DFT results

Within HSE, a (11-20) film of Rb3HCl2 (about 9 Å thick ({110} on the underlying cubic axes), with Cs for the outermost Rb) is found to have an IP of 4.4 eV.
Within GGA-PBEsol, the neutral V_Ag defect (site 1 of 2) in tetragonal Ag₃LiI₄ (I4̄2m) (calculated in a cell of 32 atoms) is found to have a calculated max. energy gap near E_F of 1.952 eV and a calculated gap between the highest occupied and lowest unoccupied levels of 0.000 eV.
The (11-20) surface of MgCd2STe2 (P3m1) (6.6 Å film) was studied in HSE, where its calculated min. direct gap equals 2.615 eV.
The B_Ge defect in orthorhombic CuGeO₃ (site fraction 1/8) was studied in LDA (remark: not the ground state; doubtful), where its net spin magnetic moment per cell equals 0.000 μ_B and its largest atomic spin magnetic moment equals 0.000 μ_B.
Within HSE, the (11-20) surface of Ca2NH (R-3m) (7.1 Å film) is found to have a calculated VBM–CBM gap of 1.9 eV.
Within MACE-MPA-0 (machine-learned potential), the Pd_Ni defect (5-fold site) in tetragonal Ni₂TiSi₃ (I4/mmm) (site fraction 1/16) is found to have a ΔE_sub of 0.7 eV.
Ag2SiS3 (Cmc21) was studied in GGA-PBEsol (remark: without LO-TO splitting), where its highest Γ-point phonon frequency equals 557 1/cm.
The neutral V_Te defect (site 2 of 3) in monoclinic Zn₃CdSTe₃ (Pm) (32-atom supercell, elemental reference states) was studied in MACE-MPA-0 (machine-learned potential), where its E_f equals 3.2 eV.
Within r²SCAN, tetragonal AgTl₄RbO₂S (P4/mmm) is found to have a V/N of 29 A^3/atom.
A nanosheet of monoclinic PtSn₂VS₈ (Cm) (1L nanosheet) was studied in r2SCAN+D3(BJ) (remark: doubtful), where its IP equals 6.2 eV.
The (100) surface of NaNiO2 (Pmmn) (4.2 Å film) was studied in r2SCAN+rVV10, where its IP equals 4.3 eV.
Zr substituting for Sc (site 2 of 2) in Y3Sc2In3N8 (Cm) (1 in 4) was studied in vdW-DF3-opt2 (remark: doubtful: it includes the strain energy of another functional's geometry), where its ΔE_sub equals 0.1 eV.
The W_Ag defect in delafossite InAgO₂ (site fraction 1/7) was studied in mBEEF (remark: doubtful: it includes the strain energy of another functional's geometry), where its ΔE_sub equals 2.8 eV.
Within HSE, the Ta_Ti defect (site 2 of 2) in orthorhombic VTi₃C₃ (Cmcm) (site fraction 1/12) is found to have a ΔE_sub of -0.1 eV.
The Ta_Cu defect in L12 Cu₃Au (Pm3̄m) (site fraction 1/24) was studied in r2SCAN+SOC, where its ΔE_sub equals 1.0 eV.
Within rev-vdW-DF2, monoclinic ReSn₂NbSe₈ (Cm) is found to have an electronic density of states near the Fermi level (within about 0.4 eV) of 0.501 states/eV per atom.